Calculated properties

MACE-MPA-0 (machine-learned potential) run on Pd3V2Nb in P4/mmm, No. 123 finished: V/N = 15 Å³/atom
PBEsol run on In4GaPd in P4/mmm, No. 123 finished: bulk modulus B = 62 GPa